Simulation summary

Within DFT-LDA, Ga₂PdMn(110) surface [P4/mmm] (5.9 Å film) is found to have a vacuum work function of 4.76 eV. Within DFT (PBEsol), Pt₈Mg(110) surface [I4/mmm] (5.9 Å film) is found to have a vacuum work function of 5.60 eV. TaSi₂C₃(100) surface [I4̄m2] (7.9 Å film) was studied in r2SCAN meta-GGA, where its vacuum work function equals 4.42 eV. Within HSE06 hybrid DFT, a (100) thin film of AgAuPd (about 9 Å thick (on the ordered crystal's own axes), with Cu for the outermost Ag) is found to have a vacuum work function of 4.87 eV. Au₂Nb(001) surface [Cmcm] (4.8 Å film) was studied in SOGGA, where its vacuum work function equals 4.74 eV. MnP-type PdSi(110) surface (4.4 Å film) was studied in r²SCAN+SOC, where its vacuum work function equals 4.80 eV. Ga₄PtIr₃(110) surface [P4/mmm] (4.1 Å film) was studied in HSE06 hybrid DFT, where its vacuum work function equals 4.95 eV. Within r2SCAN meta-GGA, GaInZn(001) surface [C2/m] (17.9 Å film) is found to have a vacuum work function of 4.16 eV.